With r2SCAN, we obtain for RbIn(SeO4)2 [R-3] an effective mass of conduction electrons within the a–b plane of 0.51 mₑ and an electron mass parallel to the c-axis of 0.77 mₑ.